Hf₀.₅Zr₀.₅O₂, tetragonal, S.G. P42/nmc, cation sites 6.25% Sc and 6.25% P, stress-free, Hf₁₄Zr₁₄Sc₂P₂O₆₄ SQS supercell, one configuration by DFT-PBEsol (remark: not checked against measurements; the tetragonal cell is distorted, and is tetragonal only on average; the cell is held, and may deform if free) → mean optical permittivity 5.15
HfO₂, tetragonal, S.G. P42/nmc, cation sites 9.38% Sc and 9.38% V, stress-free, Hf₂₆Sc₃V₃O₆₄ SQS supercell, one configuration by DFT-HSE06 (remark: not checked against measurements; the tetragonal cell is distorted, and is tetragonal only on average; the cell is held, and may deform if free) → mean optical permittivity 4.55
monoclinic P21/c Hf₀.₅Zr₀.₅O₂ co-doped with Sr (6.25%) and Nb (12.5%) on the cation sublattice, stress-free, Hf₁₃Zr₁₃Nb₄Sr₂O₆₄ SQS supercell, one configuration by DFT-HSE06 (remark: not checked against measurements) → mean optical permittivity 4.49
tetragonal (P42/nmc) Hf0.5Zr0.5O2 with Pr on 6.25% of the cation sites and compensating vacancies on 1.56% of the O sites, stress-free, one quasi-random Hf15Zr15Pr2O63 cell by DFT-PBEsol (remark: not checked against measurements; the tetragonal cell is distorted, and is tetragonal only on average) → mean optical permittivity 5.31
HfO₂, tetragonal, S.G. P42/nmc, cation sites 6.25% Y and 3.12% Mo, stress-free, Hf₂₉Y₂MoO₆₄ SQS supercell, one configuration by r²SCAN+rVV10 (remark: not checked against measurements; the cell is held, and may deform if free) → mean optical permittivity 4.79
Ho-doped m-ZrO₂ (P21/c), 6.25 cat% Ho, with 1.56% compensating O vacancies, stress-free, Zr₃₀Ho₂O₆₃ SQS supercell, one configuration by DFT-PBEsol (remark: not checked against measurements) → mean optical permittivity 5.20
tetragonal (P42/nmc) HfO2 with Sc on 12.5% of the cation sites and compensating vacancies on 3.12% of the O sites, clamped to the polar phase's (001) plane at 0% biaxial strain, in its own lowest orientation, one quasi-random Hf28Sc4O62 cell by DFT-r2SCAN (remark: not checked against measurements; the tetragonal cell is distorted, and is tetragonal only on average) → mean optical permittivity 4.63
ZrO₂:La,Sc (P21/c monoclinic), La on 3.12% and Sc on 3.12% of cation sites, compensating vacancies on 1.56% of O sites, stress-free, Zr₃₀LaScO₆₃ SQS supercell, one configuration by r²SCAN+rVV10 (remark: not checked against measurements) → mean optical permittivity 4.85